Calculated properties

Calculations on the band of the symmetric Si-H stretch of SiH2 bonded to two Ge (one mode per cell) at the reacting site after the step SiH2(g) → SiH2* (at neighbouring atoms of two dimers in one row (bare Ge and bare Ge)) on adsorbate-free Si(001)-(2x1) (simulation cell of 2.4 nm²) with PBEsol (remark: not checked against measurements; the product may have lower forms) yield an infrared band strength per cell for out-of-plane polarisation of 29 km/mol.